ZrRhSn in #190, Ir_Rh (9-fold site), 1 of 12 replaced by HSE06 → electronic DOS in a window of about ±0.4 eV centered on the Fermi energy 0.269 states/eV per atom